Compound & Symmetry & Functional & Result \\
\hline
TlRaBiTeO6 & F-43m & r²SCAN+rVV10 & atomic volume 15 A^3/atom \\
CsNbTe2 & P63/mmc & DFT-r2SCAN & atomic volume 31 A^3/atom \\
Cu$_{3}$PS$_{4}$ & No. 31 & DFT-HSE06 & theoretical direct band gap 2.36 eV \\
MoMnCo$_{2}$ & No. 225 & DFT-r2SCAN & density 8.81 g/cc; energy above the lowest-energy combination of other phases 47 meV/atom; cohesive energy per atom 4.64 eV atom⁻¹; D(E$_{F}$) 0.30 per eV per atom \\
Hf$_{3}$InB$_{4}$Bi & No. 156 & r²SCAN, for its lowest face & surface energy γ 0.13 J m-2; work function Φ 3.90 eV \\
AcNb$_{3}$O$_{9}$ & No. 19 & DFT-r2SCAN & atomic volume 12 A^3/atom \\
Li2CuSbSe4 & I-42m & r²SCAN+rVV10 & theoretical direct band gap 0.63 eV \\
LaLuSiO5 & P21/c & DFT-r2SCAN & density 6.52 g/cc; energy above the lowest-energy combination of other phases 11 meV/atom; cohesive energy per atom 6.99 eV atom⁻¹ \\
CuAlSi2P4 & I-4 & DFT-HSE06 & HSE06 hole complexity factor 2.4; m$_{h}$* in the lightest direction (HSE06) 0.50 m_0; largest principal hole effective mass (HSE06) 0.56 m_0; min[E$_{VB1}$(k) − E$_{VB2}$(k)] for the top two valence bands near the VBM (HSE06) 0.02 eV; assured HSE06 complexity factor for holes 2.4; assured hole density-of-states effective mass (HSE06) 0.96 m_0 \\
FeAl$_{2}$Te$_{4}$ & No. 166 & r²SCAN+rVV10 & density 4.98 g/cc; energy above the lowest-energy combination of other phases 63 meV/atom; cohesive energy per atom 3.55 eV atom⁻¹ \\
Ag$_{3}$InF$_{6}$ & No. 146 & a fit to the RPA's screening (on r²SCAN's bands) & inverse screening radius 1.43 Å⁻¹ \\
ordered Na$_{0.5}$Li$_{0.5}$Ba$_{1.5}$Ca$_{2.5}$B$_{3}$N$_{6}$ & No. 8 & DFT-r2SCAN & theoretical band gap E$_{g}$ 2.8 eV \\